Calculated properties

PBEsol run on Si2TaTi2 in #127 finished: density of states N(E) averaged over approximately E_F ± 0.2 eV = 0.435 states/eV per atom
LDA run on Mg4Ag3Sn in R-3m (remark: doubtful: it includes the strain energy of another functional's geometry) finished: formation energy per atom = -0.23 eV per atom
HSE06 run on Cd6HgSe7 in #160 finished: calculated widest band gap in the vicinity of the Fermi level = 1.023 eV, calculated occupied-unoccupied gap = 1.023 eV
PBEsol run on CoCuNi2 in #123 finished: density of states N(E) averaged over approximately E_F ± 0.2 eV = 0.783 states/eV per atom, ⟨v_F⟩ = 3.560 10⁵ m/s, spin polarisation in the vicinity of the Fermi level = -57.51 %, Hill-averaged shear modulus G_H = 101.1 GPa, Hill-averaged Young's modulus = 262.2 GPa, C11 = 382.5 GPa